First-principles data

Within ωB97M-V (Psi4, basis: jun-cc-pV(Q+d)Z), the SiO-loss channel of H₃Si–OSiF is found to have an activation barrier of 1.795 eV.